First-principles data

MPB, on r²SCAN with the gap of HSE06 run on MgB4 (Pnma) finished: minimum center-to-center spacing of two waveguides at a wavelength of 1550 nm = 1024 nm